| crystal | space group | case | functional | workfunction [eV] |
|---|---|---|---|---|
| Nb5WOs2 | R-3m | (11-20) surface | r²SCAN | 4.5 |
| monoclinic ScTi2N3 | #12 | (131) surface | r²SCAN | 2.5 |
| tetragonal Mg2Ti2Pt3 | #139 | (001) surface | GGA-PBEsol | 2.8 |
| L10 CoNi | - | (101) surface | r²SCAN | 5.0 |
| cubic ScTiAl4 | #216 | (100) surface | r²SCAN | 3.7 |
| tetragonal Th5AgIn2 | #140 | (112) surface | r²SCAN | 3.4 |
| cubic ZrRhGe | #216 | (100) surface | r²SCAN | 3.7 |
| cubic Bi2Mn3InO11 | #201 | (100) surface | r²SCAN | 5.8 |